Compound	Space group	Case	Theory	Remark	Result	measured
MgCd4S2Se3	Imm2	-1.5% biaxial strain in the (001) plane	r²SCAN	-	mean atomic volume 27 Å^3/atom	-
ZnMnSn	P4/nmm	-	PBEsol+DMFT	not the ground state	long-time d-shell moment in the paramagnet (maximum over sites) 3.110 Bohr magnetons; largest unscreened (instantaneous) d-shell local moment 3.345 Bohr magnetons	-
WSi	P4/nmm, #129	+2% [100] uniaxial strain, lateral dimensions fixed	PET-OMAD-S (machine-learned potential)	without LO-TO splitting	highest phonon wavenumber at q = 0 (without LO–TO splitting) 362 cm⁻¹	-
MgAg2SnSSe3	Cm	-	optB88-vdW	-	ΔE_f -0.5 eV/atom	-
Mg4BiSbN6	Cm	-	PBEsol	-	effective mass of electrons 0.17 m_e	-
TiTaW4	Cmmm, #65	-	optB88-vdW	-	average DOS within approximately ±0.2 eV of the Fermi level 0.681 states/eV per atom	-
ZrPt5Sb	P4/mmm, #123	-	PET-MAD-S 1.6 (machine-learned potential)	without LO-TO splitting	highest phonon wavenumber at q = 0 (without LO–TO splitting) 202 cm⁻¹	-
Ag2InGaTe4	I-4	-	PBEsol	-	mean atomic volume 31 Å^3/atom	-
SrCaS2	R-3m, #166	-	PBEsol+D3(BJ)	-	ΔE_f -2.4 eV/atom	-
LiCuAl2Te4	I-4, #82	-	LDA	without LO-TO splitting	highest phonon wavenumber at q = 0 (without LO–TO splitting) 372 cm⁻¹	-
Mg2SiO4	P-3m1, #164	+2.4% uniaxial deformation along [1-100]	r2SCAN+D3(BJ)	-	theoretical VBM–CBM gap 5.6 eV	unstrained Mg2SiO4 (forsterite, Pnma): band gap = 8.8 eV (298 K, approximate value)
Li2AlRhO4	P2/m, #10	-	r²SCAN	-	effective mass of electrons 1.07 m_e	-
GaSnSb	P-3m1, #164	+3% [1-100] uniaxial strain, lateral dimensions fixed	MACE-MPA-0 (machine-learned potential)	-	lowest zone-centre optic mode frequency (negative when imaginary) 20.62 cm⁻¹	-
Ni2Al	Cmc21, #36	-	PBEsol	-	ΔE_f -0.3 eV/atom	-
Au4Cd2Sn3BiSb2	I-42m, #121	-	PBEsol	doubtful	average DOS within approximately ±0.4 eV of the Fermi level 0.375 states/eV per atom	-
InGa3PSb3	P3m1, #156	-3% [1-100] uniaxial strain, lateral dimensions fixed	r²SCAN	-	lowest zone-centre optic mode frequency (negative when imaginary) 31.37 cm⁻¹	-